Simulation summary

1. AlGaSb₂ (space group R3m), 2 + 2 superlattice: r2SCAN ρ 4.844 g cm⁻³, mean distance to the closest neighbouring atom 2.662 Å, length of lattice vector a 4.354 Å, c 42.63 Å, average distance from Ga to its 4 nearest neighbors 2.661 Å, average distance from Al to its 4 nearest neighbors 2.670 Å
2. Mg₅Se₄Te (space group R3m): r2SCAN ρ 3.389 g cm⁻³, mean distance to the closest neighbouring atom 2.592 Å, length of lattice vector a 4.275 Å, c 52.47 Å, average distance from the Mg site to its 4 nearest neighbors 2.622 Å
3. Cr₈Al₃B (space group P422): r2SCAN ρ 5.911 g cm⁻³, mean distance to the closest neighbouring atom 2.246 Å, length of lattice vector a 5.517 Å, c 4.685 Å, average distance from the Cr site to its 6 nearest neighbors 2.415 Å
4. MgV₂S₅O (space group Cm): r2SCAN ρ 2.750 g cm⁻³, mean distance to the closest neighbouring atom 2.127 Å, length of lattice vector a 12.28 Å, b-axis lattice constant 3.704 Å, c 8.298 Å, ∠(a, c) of the conventional cell 104.5 °